DFT results

Q: What does DFT (r2SCAN) give for Hf2InC (R3m)?
A: The worst-axis resistivity scaling figure of merit ρ0 × λ is 185 ×10⁻¹⁶ Ω m².

Q: What does r2SCAN+rVV10 shifted to the HSE06 gap give for LaYS3 (P21/m)?
A: The calculated absorption onset relative to the band gap is 0.93 eV, the optical absorption edge at 10 μm⁻¹ (direct transitions only) is 3.56 eV, the direct optical absorption coefficient α at λ = 589 nm is 0.030 per μm and the ideal PCE at 0.5 μm absorber thickness (direct transitions only) is 6.8 %.

Q: What does DFT (r2SCAN) give for CeCdTl (P63/mmc)?
A: The nearest-neighbour bond length d(Cd–Tl) is 2.90 Å and the nearest-neighbour bond length d(Ce–Cd) is 3.45 Å.

Q: What does r2SCAN+U give for Ce6PuO12 (R-3)?
A: The on-site magnetic moment m_Ce is 0.64 μB and the on-site magnetic moment m_Pu is 3.56 μB.

Q: What does r2SCAN shifted to the HSE06 gap give for Sr2TbInS5 (Cmc21) (remark: 4f levels left out)?
A: The optical absorption edge at 1 μm⁻¹ (direct transitions only) is 2.95 eV, the calculated absorption onset relative to the band gap is 0.15 eV, the optical absorption edge at 10 μm⁻¹ (direct transitions only) is 3.80 eV, the direct optical absorption coefficient α at λ = 589 nm is 0.00 per μm and the ideal PCE at 0.5 μm absorber thickness (direct transitions only) is 5.2 %.

Task: estimate the DFT (r2SCAN) result for Sc4MgNi5 (P4/mmm).
Answer: volume 15.2 Å^3/atom

Q: What does r2SCAN + spin-orbit coupling give for CoRh (Pmma)?
A: The magnetocrystalline anisotropy K is 0.54 MJ/m³, the MCA energy is 0.084 meV per magnetic atom, the μ₀H_K is 1.0 T, the dimensionless magnetic hardness (κ) is 0.61, the theoretical (BH)_max is 357 kJ/m³ and the spin-only magnetisation is 1.34 T.

Task: estimate the DFT (r2SCAN) result for Ca2Ag5Al5 (Pmmm) (remark: metallic, and in good metals electrons carry most of the heat).
Answer: K/G 1.68, P-wave velocity VP 5.17 km/s, transverse wave speed cT 2.98 km/s, average speed of sound 3.31 km/s, Debye characteristic temperature 367 K and minimum phonon thermal conductivity 0.86 W/mK

Q: What does DFT (r2SCAN) give for Ni8PtP2 (Cm)?
A: The volume is 11.3 Å^3/atom.

Task: estimate the DFT (r2SCAN) result for La12GeSi6 (Im-3).
Answer: smallest silicon–silicon separation d_min 2.34 Å, nearest-neighbour bond length d(La–Si) 2.99 Å and nearest-neighbour bond length d(La–Ge) 3.66 Å

Task: estimate the r2SCAN+U result for Tm3U2O10 (C2/m).
Answer: onset of opposite-spin states below the top of the valence band 1.37 eV and onset of opposite-spin states above the bottom of the conduction band 0.93 eV

Q: What does DFT (r2SCAN) give for Cu2SnS3 (Cmc21)?
A: The K/G is 2.50, the P-wave velocity VP is 4.89 km/s, the transverse wave speed cT is 2.50 km/s, the average speed of sound is 2.80 km/s, the Debye characteristic temperature is 307 K and the minimum phonon thermal conductivity is 0.75 W/mK.
Measurements on Cu2SnS3 (high-temperature cubic, F-43m) find a longitudinal speed of sound of 4.95 km/s (polycrystal, ultrasonic). Measurements on Cu2SnS3 (phase not stated) find a Debye temperature of 214 K.